Simulation summary

[ωB97X-D3(BJ)] gaseous YCl3(AsH3)⁺, doublet, cation of: (arsine)trichloroyttrium: Y-Cl distance (center to ligand) = 2.427 Å, Y-As distance = 3.099 Å, As-Y-Cl angle = 65 degrees, Cl-Y-Cl angle = 103 degrees
[ωB97X-D3(BJ)] the gas-phase abstraction YCl3 + H → YCl2 + HCl: Y-Cl distance (reacting bond in the first reactant) = 2.43 Å, Y-Cl Mayer bond order (reacting bond in the first reactant) = 1.02, Hirshfeld charge on the Y in the first reactant = 0.87 e
[ωB97X-D3(BJ)] gaseous YCl3⁻, doublet, anion of: yttrium trichloride: Y-Cl distance (center to ligand) = 2.507 Å, Cl-Y-Cl angle = 115 degrees
[ωB97X-D3(BJ)] reactant complex (RC) for the abstraction YCl3(g) + H(g) → YCl2(g) + HCl(g), S = 1/2: Y-Cl distance (bond that the reaction breaks) = 2.50 Å, Y-Cl Mayer bond order (bond that the reaction breaks) = 0.83, H-Cl distance (bond that the reaction forms) = 2.03 Å, H-Cl Mayer bond order (bond that the reaction forms) = 0.23
[PBE0-D3(BJ)] gaseous YCl2I: Y-Cl distance (centre to ligand) = 2.423 Å, Y-I distance (centre to ligand) = 2.813 Å, intrinsic atomic orbital charge on the central Y = 1.22 e, Bader charge on the central Y = 2.10 e
[PBE0-D3(BJ)] gaseous YCl2(NEt2): Y-Cl distance (centre to ligand) = 2.471 Å, Y-N distance (centre to ligand) = 2.111 Å, intrinsic atomic orbital charge on the central Y = 1.27 e, Bader charge on the central Y = 2.12 e
[ωB97X-D3(BJ)] the reactant complex of the gas-phase silylation YCl3 + SiH4 → Y(SiH3)Cl2 + HCl, singlet: Y-Cl distance (bond that the reaction breaks) = 2.44 Å, Y-Cl Mayer bond order (bond that the reaction breaks) = 1.01, H-Si distance (bond that the reaction breaks) = 1.50 Å, H-Si Mayer bond order (bond that the reaction breaks) = 0.84, Y-Si distance (bond that the reaction forms) = 3.08 Å, Y-Si Mayer bond order (bond that the reaction forms) = 0.22
[PBE0-D3(BJ)] gaseous YCl2(OEt): Y-Cl distance (centre to ligand) = 2.466 Å, Y-O distance (centre to ligand) = 1.968 Å, intrinsic atomic orbital charge on the central Y = 1.35 e, Bader charge on the central Y = 2.19 e